cubic perovskite Cl3CsSn by r2SCAN => formation energy from the elements -1.6 eV atom⁻¹
cubic Co7Ge6Tb4 (space group Im-3m) by PBE => formation energy from the elements -0.5 eV atom⁻¹
hexagonal AuBa2Ca3Sb3 (space group P63cm) by r2SCAN => formation energy from the elements -1.2 eV atom⁻¹
monoclinic BNbO6Te (space group P21) by HSE06 => formation energy from the elements -2.1 eV atom⁻¹
cubic perovskite BaFeO3 by r2SCAN+U => formation energy from the elements -2.2 eV atom⁻¹
hexagonal N2NbSc (space group P63/mmc) by PBE => formation energy from the elements -1.6 eV atom⁻¹
tetragonal CrO7OsSr3 (space group I4mm) by r2SCAN => formation energy from the elements -2.5 eV atom⁻¹
PbFeF7 (space group P21) by r2SCAN+U => formation energy from the elements -2.3 eV atom⁻¹
hexagonal CaRu3Si2 (space group P6/mmm) by r2SCAN => formation energy from the elements -0.5 eV atom⁻¹
monoclinic LaO4SrTi (space group C2/m) by r2SCAN => formation energy from the elements -3.4 eV atom⁻¹
LuNiAl2 (space group Cmcm) by r2SCAN => formation energy from the elements -0.7 eV atom⁻¹
tetragonal Cl5KMnTl2 (space group P4/mmm) by r2SCAN+rVV10 => formation energy from the elements -1.6 eV atom⁻¹
hexagonal GaMg2 (space group P-62c) by PBE => formation energy from the elements -0.1 eV atom⁻¹; vs observed: formation enthalpy = -35.1 kJ/mol (referred to solid Mg and solid Ga)
tetragonal NaPd8 (space group I4/mmm) by r2SCAN => formation energy from the elements 0.0 eV atom⁻¹
cubic Cl4CoLi2 (space group Fd-3m) by r2SCAN+U => formation energy from the elements -1.6 eV atom⁻¹
trigonal Ca6PbSn2 (space group P-3m1) by r2SCAN => formation energy from the elements -0.7 eV atom⁻¹
CaYPt (space group Pnma) by PBE => formation energy from the elements -0.9 eV atom⁻¹
cubic HfO3Sr (space group Im-3) by r2SCAN => formation energy from the elements -3.6 eV atom⁻¹; vs observed: HfO3Sr (Pnma): formation enthalpy = -426.26 kcal/mol, or -3.6969 eV/atom (298 K)
rhombohedral LiPt (space group R-3m) by r2SCAN => formation energy from the elements -0.6 eV atom⁻¹
cubic CaO (space group F-43m), no spin by r2SCAN => formation energy from the elements -3.0 eV atom⁻¹; vs observed: CaO (Fm-3m): formation enthalpy = -635.5 kJ/mol (298.15 K)
cubic Ru9Sb8Zn7 (space group Fm-3m) by r2SCAN => formation energy from the elements -0.2 eV atom⁻¹
monoclinic BeN2Zr (space group Cm) by PBE => formation energy from the elements -1.2 eV atom⁻¹
Li2Mo3N2S4 (space group Cm) by r2SCAN+rVV10 => formation energy from the elements -0.9 eV atom⁻¹
Mn4B3C (space group Amm2) by PBE => formation energy from the elements -0.3 eV atom⁻¹
orthorhombic Rh2Si3Y3 (space group Cmcm) by r2SCAN => formation energy from the elements -1.1 eV atom⁻¹
Na2CdGe2S6 (space group Fdd2) by r2SCAN+rVV10 => formation energy from the elements -0.8 eV atom⁻¹
rhombohedral GaInSe3 (space group R3m) by r2SCAN+rVV10 => formation energy from the elements -0.7 eV atom⁻¹
tetragonal F6NiPtRb2 (space group I4/mmm) by r2SCAN+U => formation energy from the elements -2.3 eV atom⁻¹
rhombohedral BiISr2 (space group R-3m) by PBE => formation energy from the elements -1.2 eV atom⁻¹
Ta2Al (space group Cmmm) by PBE => formation energy from the elements -0.2 eV atom⁻¹; vs observed: Ta2Al (P42/mnm): formation enthalpy = -34.2 kJ/mol (298 K, Knudsen effusion mass spectrometry)
rhombohedral CsF6P (space group R-3) by r2SCAN+rVV10 => formation energy from the elements -3.1 eV atom⁻¹; vs observed: CsF6P (Fm-3m): formation enthalpy = -2379 kJ/mol (298 K)
O2V(B) by r2SCAN+U => formation energy from the elements -2.5 eV atom⁻¹; vs observed: V2O4 (monoclinic distorted rutile, P21/c): formation enthalpy = -341.2 kcal/mol (298.15 K)